We ran r2SCAN+rVV10//rev-vdW-DF2 on CH$_3$CH$_2$OH(ad) on a Ru(0001) slab preloaded with 1.9 C5H4Et groups per nm² (lateral cell area: 1.59 nm²) (remark: the same calculation in rev-vdW-DF2 missed its lab check on clean surfaces; the clean surface's cell may differ in width; it binds differently on the clean surface) and found that its adsorption energy penalty vs. the clean surface (positive = weaker binding) is 0.18 eV.

We ran r2SCAN + spin-orbit coupling + Boltzmann transport with a constant mean free path on L12 Pd$_3$Y (crystal structure from r2SCAN) (remark: the same calculation in r2SCAN missed its lab check) and found that its ordinary Hall coefficient R$_0$ in the weak-field limit at 295 K (negative for electron-like carriers) is 1.43 ×10⁻¹⁰ m³/C.

When the gas-phase dissociation SiMe2(OiPr) → SiMe(OiPr) + CH3 is calculated with CCSD(T)//ωB97X-D3(BJ) (remark: not checked against measurements), the D_0 is 2.15 eV.

When a vacancy of Zr next to interstitial H in ZrSiO4 in I41/amd (in its lowest form at each charge) is calculated with HSE06 (remark: not checked against measurements), the lowest of the three principal elastic dipole components, charge -3, Fermi level pinned to the VBM (positive = lattice dilation) is 10.7 eV, the second-largest principal value of the elastic dipole tensor P$_{ij}$ at q = -3 with the Fermi level at the valence band edge (positive sign for expansion) is 12.8 eV and the maximum eigenvalue of the elastic dipole tensor P$_{ij}$ for q = -3 and E$_F$ = E$_{VBM}$ (positive = expansive) is 21.6 eV.

When wurtzite Al$_{0.75}$Sc$_{0.25}$N with 4.17% Gd on the cation sublattice (zero stress, single Al$_{34}$Sc$_{12}$Gd$_2$N$_{48}$ SQS, homogeneous polarization switching via the nonpolar h-BN-like phase) is calculated with r2SCAN+rVV10 (remark: not checked against measurements), the energy barrier for polarization reversal is 142.6 meV per formula unit and the energy of the switched state referenced to the as-built state, dopants staying on the same sites is 8.8 meV per formula unit.

We ran HSE06 on an O vacancy with added F near the interface of amorphous SiO2 on amorphous InGaZnO4 (model 2) (2.3 Å into the amorphous InGaZnO4 from interface 1) (remark: one site in one model; the defect moves or rebonds away from this site; an unsure charge correction; a lower structure may be missing; not checked against measurements) and found that its E$_{bind}$ of F (isolated-atom reference, positive = stable against loss of the atom), E$_F$ at the amorphous InGaZnO$_4$ VBM is 1.12 eV, its fluorine binding energy (positive when bound, relative to the free atom) for a midgap Fermi level in amorphous InGaZnO$_4$ is 2.43 eV and its binding energy of F relative to a free F atom (positive if bound), Fermi level at the CBM of amorphous InGaZnO$_4$ is 3.75 eV.

We ran HSE06+D3(BJ)//r2SCAN+rVV10 on a single Cu adatom on β-Si3N4(10-10) with 4.5 NH2 and 4.5 NH per nm² (not reacted with the substrate) (remark: the same calculation in r2SCAN+rVV10 missed its lab check; may include a change of the surface itself) and found that its adsorption energy relative to the isolated gas-phase atom (positive = exothermic) is 0.99 eV.

We ran transition-state theory on rev-vdW-DF2//r2SCAN+rVV10 on the reaction O-H* + HfCp(NMe2)3 → O-Hf(C5H5)(NMe2)2* + HNMe2 (HfCp(NMe2)3 = (cyclopentadienyl)tris(dimethylamido)hafnium) at a full inhibitor layer of (dimethylamino)trimethylsilane (bound by SiMe3(NMe2) + H* → SiC3H9* + C2H7N; 2.5 per nm²), less one molecule per cell, on amorphous HfO$_2$ with 6.7 OH/nm² (1.19 nm² slab cell, gas phase at 10 Pa) (remark: not checked against measurements; one patch of a glass that a learned potential made; with estimated vibrations) and found that its Arrhenius activation energy for reaction from the adsorbed state (250 °C) is 0.64 eV, its decadic logarithm of the rate coefficient in s⁻¹ for reaction out of the adsorbed state at 250 °C is 4.1 and its log10 of the reaction probability at 250 °C is -10.8.

We ran harmonic transition-state theory on RPBE//rev-vdW-DF2 on bond scission in adsorbed SiI$_2$OC(CH$_3$)(CHC(CH$_3$)(O)) yielding the adsorbates SiIOC(CH$_3$)(CHC(CH$_3$)(O)) and I on the Si-terminated (011) facet of PtSi (cell edges b < a < c) and found that its log10 of the rate constant of the forward reaction in s⁻¹ at 200 °C is 10.6, its log10 of the rate constant of the forward reaction in s⁻¹ at 300 °C is 11.0, its log10 of the rate constant of the forward reaction in s⁻¹ at 400 °C is 11.3 and its log₁₀(k_−1/s⁻¹), reverse step, per site with θ = 1 for each reacting adsorbate, T = 300 °C is 6.1.

We ran r2SCAN-D4//ωB97X-D3(BJ) on the gas-phase dissociation HfH(iPr)3 → Hf(iPr)3 + H (remark: not checked against measurements) and found that its D_0 is 3.48 eV.

We ran ωB97M-V//ωB97X-D3(BJ) on the gas-phase dissociative ionization e⁻ + GeCl2I → GeCl2 + I⁺ + 2 e⁻ (remark: not checked against measurements) and found that its thermochemical onset at 0 K is 10.97 eV.

We ran HSE06 on r2SCAN+rVV10 geometries on In/Ta co-doped orthorhombic Pbcn HfO$_2$ with 12.5% In and 12.5% Ta on the cation sites (fully relaxed, single Hf$_{24}$In$_4$Ta$_4$O$_{64}$ SQS) (remark: not checked against measurements) and found that its energy relative to the polar orthorhombic Pca2_1 phase is -48.5 meV per formula unit.